DFT results

Q: What does LAK on r2SCAN geometries give for a Zn atom (bonded to 4 O; 3.26 Å from the defect) at an O vacancy (charge 0; the missing O was bonded to 2 Ga and 1 Zn; nearest metals Ga at 1.5 Å, Ga at 1.6 Å, Zn at 2.3 Å, Zn at 3.3 Å and Ga at 3.6 Å) in amorphous oxide of Ga and Zn in the atomic ratio 1:1 (remark: such values missed their lab check; a learned potential made the glass)?
A: The zinc-67 quadrupolar coupling C_Q is 18.3 MHz.

Q: What does HSE06 on r2SCAN geometries give for a Zn atom (bonded to 4 O; to 3 O without the defect; 3.68 Å from the defect) at interstitial H (charge -1; as H on metal; nearest metals Ga at 1.7 Å, Zn at 1.7 Å, Ga at 2.6 Å, Zn at 2.9 Å and Zn at 3.3 Å) in amorphous Ga-Zn oxide (Ga:Zn = 1:2) (remark: such values missed their lab check; a learned potential made the glass; usually not the lowest form at this charge)?
A: The zinc-67 quadrupolar coupling C_Q is 14.4 MHz.

Q: What does LAK on r2SCAN geometries give for a Zn atom (bonded to 4 O at 1.92 to 1.99 Å) (the higher in coupling of 2 such) in amorphous oxide of In and Zn in the atomic ratio 1:3 (undefected host, quenched structure no. 6) (remark: such values missed their lab check; a learned potential made the glass)?
A: The zinc-67 quadrupolar coupling C_Q is 19.7 MHz.

Q: What does LAK on r2SCAN geometries give for a Zn atom (bonded to 4 O; 3.42 Å from the defect) at an O vacancy holding two H (charge +2; as one H on metal and a hydroxyl; the missing O was bonded to 4 In; nearest metals In at 2.2 Å, In at 2.2 Å, In at 2.5 Å, Zn at 3.0 Å and In at 3.1 Å) in amorphous In-Ga-Zn oxide (In:Ga:Zn = 2:1:3) (remark: such values missed their lab check; a learned potential made the glass; includes a lasting rearrangement of the glass)?
A: The zinc-67 quadrupolar coupling C_Q is 35.1 MHz.